Computed values

Within r2SCAN+U+rVV10, Li₂SrMnCl₈ in #2 is found to have an electron effective mass along a direction 17° from [100] of 6.2 m_e, an electron effective mass along an axis tilted 24 degrees from [11̄1] of 21 m_e and an electron effective mass along an axis tilted 13 degrees from [11̄1̄] of 44 m_e. Within r2SCAN+rVV10, CuPt-ordered InGaAs₂ is found to have an electron effective mass in the ab plane of 0.028 m_e and an electron effective mass me* along the c direction of 0.050 m_e. Tl₂IrI₂Br₄ in #12 was studied in r2SCAN+rVV10, where its electron effective mass along an axis tilted 13 degrees from [101] equals 1.1 m_e, its electron effective mass along an axis tilted 20 degrees from [101̄] equals 1.9 m_e and its me*[010] equals 2.4 m_e. Within r2SCAN+U, Mn3FeSn2(PO4)6 in P1 is found to have an electron effective mass along an axis tilted 12 degrees from [011̄] of 3.4 m_e, an electron effective mass along a direction 4° from [100] of 4.7 m_e and an electron effective mass along an axis tilted 13 degrees from [11̄1̄] of 17 m_e. Within r2SCAN+rVV10, Na₃Cr₂SbTe₆ in #12 is found to have an electron effective mass along a direction 15° from [100] of 0.39 m_e, a me*[010] of 0.61 m_e and an effective mass of electrons at an angle of 15° to the normal of the ab plane of 0.82 m_e. AuV₂O₆ in #15 was studied in r2SCAN+U, where its electron effective mass perpendicular to the bc plane equals 0.53 m_e, its me*[010] equals 10 m_e and its electron effective mass me* along the c direction equals 14 m_e. Within DFT (r2SCAN), Li₃Y₂NpS₆ in #12 is found to have an effective mass of electrons at an angle of 3° to the normal of the ab plane of 0.60 m_e and an electron mass transverse to that direction of 0.46 m_e. Within DFT (r2SCAN), Ba₂IrH₅ in #107 is found to have an electron effective mass in the ab plane of 1.1 m_e and an electron effective mass me* along the c direction of 0.96 m_e. Within DFT (r2SCAN), LiBrF₄ in #82 is found to have an electron effective mass in the ab plane of 2.2 m_e and an electron effective mass me* along the c direction of 4.3 m_e. Within r2SCAN+rVV10, Cs₂YAcS₄ in #10 is found to have a me*[010] of 0.47 m_e, an electron mass in a direction 12° away from the perpendicular to the b–c plane of 0.54 m_e and an electron effective mass along a direction 12° from [001] of 0.62 m_e. Within r2SCAN+U, Mg₅Ni₃O₈ in #166 is found to have an electron effective mass in the ab plane of 4.2 m_e and an electron effective mass me* along the c direction of 12 m_e. Within DFT (r2SCAN), EuAlH5 in P212121 is found to have a me* along a of 0.43 m_e, a me*[010] of 0.58 m_e and an electron effective mass me* along the c direction of 1.7 m_e. Mn₂O(PO₄) in #2 was studied in r2SCAN+U, where its electron effective mass along an axis tilted 3 degrees from [11̄0] equals 2.0 m_e, its electron effective mass along an axis tilted 11 degrees from [111] equals 7.3 m_e and its electron effective mass along an axis tilted 16 degrees from [111̄] equals 28 m_e. Within r2SCAN+rVV10, In₄Br₇ in #15 is found to have a me* along a of 0.60 m_e, a me*[010] of 0.68 m_e and an out-of-plane (⊥ ab) electron effective mass m* of 2.4 m_e. Within DFT (r2SCAN), RbVWO₆ in #149 is found to have an electron effective mass in the ab plane of 0.93 m_e. Na₂Si₂O₅ in #14 was studied in DFT (r2SCAN), where its me*[010] equals 0.50 m_e and its electron mass transverse to that direction equals 0.52 m_e. Within r2SCAN+rVV10, Ba₃Zr₂S₇ in #136 is found to have an electron effective mass in the ab plane of 0.24 m_e and an electron effective mass me* along the c direction of 40 m_e. KAs₄O₆At in #191 was studied in r2SCAN+rVV10, where its electron effective mass in the ab plane equals 0.37 m_e and its electron effective mass me* along the c direction equals 0.90 m_e. Within DFT (r2SCAN), Rb₂NiPd₂S₄ in #69 is found to have a me* along a of 0.55 m_e, an electron effective mass me* along the c direction of 1.5 m_e and a me*[010] of 1.7 m_e. Within r2SCAN+rVV10, CsBaAsS₄ in #62 is found to have a me*[010] of 0.45 m_e, an electron effective mass me* along the c direction of 0.72 m_e and a me* along a of 1.1 m_e. Within r2SCAN+rVV10, Cs2Cu2SeS in Amm2 is found to have a me* along a of 0.17 m_e, a me*[010] of 0.92 m_e and an electron effective mass me* along the c direction of 1.0 m_e. Within DFT (r2SCAN), PrAlH₆ in #166 is found to have an electron effective mass in the ab plane of 0.24 m_e and an electron effective mass me* along the c direction of 0.91 m_e. CaSnF₄ in #123 was studied in DFT (r2SCAN), where its electron effective mass in the ab plane equals 0.60 m_e and its electron effective mass me* along the c direction equals 0.58 m_e. Within r2SCAN+U, Cd2CoO4 in P21/c is found to have an effective mass of electrons at an angle of 19° to the normal of the ab plane of 2.4 m_e, a me*[010] of 4.0 m_e and an electron effective mass along a direction 19° from [100] of 6.2 m_e.